Calculated properties

Sr3Ca4Au4 (Immm) was studied in r²SCAN (remark: metallic, and in good metals electrons carry most of the heat), where its B/G ratio equals 2.87, its longitudinal wave velocity equals 2.96 km s⁻¹, its transverse elastic wave velocity vt equals 1.44 km s⁻¹, its mean sound velocity vm equals 1.62 km s⁻¹, its Debye temperature equals 154 K and its theoretical minimum κL equals 0.33 W/(m K).
Within r²SCAN, Mg3Ag4Ga (R-3m) (remark: metallic, and in good metals electrons carry most of the heat) is found to have a B/G ratio of 2.79, a longitudinal wave velocity of 4.08 km s⁻¹, a transverse elastic wave velocity vt of 2.01 km s⁻¹, a mean sound velocity vm of 2.26 km s⁻¹, a Debye temperature of 259 K and a theoretical minimum κL of 0.67 W/(m K).
ordered Ta0.5Nb2.5W2 (P4/mmm) was studied in r²SCAN (remark: metallic, and in good metals electrons carry most of the heat), where its B/G ratio equals 3.81, its longitudinal wave velocity equals 4.79 km s⁻¹, its transverse elastic wave velocity vt equals 2.11 km s⁻¹, its mean sound velocity vm equals 2.38 km s⁻¹, its Debye temperature equals 276 K and its theoretical minimum κL equals 0.76 W/(m K).
Sc11Ge10 (I4/mmm) was studied in r²SCAN (remark: metallic, and in good metals electrons carry most of the heat), where its B/G ratio equals 1.61, its longitudinal wave velocity equals 5.78 km s⁻¹, its transverse elastic wave velocity vt equals 3.37 km s⁻¹, its mean sound velocity vm equals 3.74 km s⁻¹, its Debye temperature equals 416 K and its theoretical minimum κL equals 0.97 W/(m K).
Within r2SCAN+U, CoFeSbO6 (P-31c) is found to have a B/G ratio of 1.98, a longitudinal wave velocity of 7.41 km s⁻¹, a transverse elastic wave velocity vt of 4.07 km s⁻¹, a mean sound velocity vm of 4.54 km s⁻¹, a Debye temperature of 622 K and a theoretical minimum κL of 1.8 W/(m K).
Within r²SCAN, HfMnGa5 (P4/mmm) (remark: metallic, and in good metals electrons carry most of the heat) is found to have a B/G ratio of 2.10, a longitudinal wave velocity of 4.35 km s⁻¹, a transverse elastic wave velocity vt of 2.35 km s⁻¹, a mean sound velocity vm of 2.62 km s⁻¹, a Debye temperature of 307 K and a theoretical minimum κL of 0.78 W/(m K).
Ba2TiOF6 (Cc) was studied in r²SCAN, where its B/G ratio equals 2.10, its longitudinal wave velocity equals 4.57 km s⁻¹, its transverse elastic wave velocity vt equals 2.47 km s⁻¹, its mean sound velocity vm equals 2.75 km s⁻¹, its Debye temperature equals 330 K and its theoretical minimum κL equals 0.86 W/(m K).
Within r2SCAN+rVV10, Ca(NH3)2Cl2 (Imma) is found to have a B/G ratio of 2.41, a longitudinal wave velocity of 4.29 km s⁻¹, a transverse elastic wave velocity vt of 2.22 km s⁻¹, a mean sound velocity vm of 2.49 km s⁻¹, a Debye temperature of 315 K and a theoretical minimum κL of 0.88 W/(m K).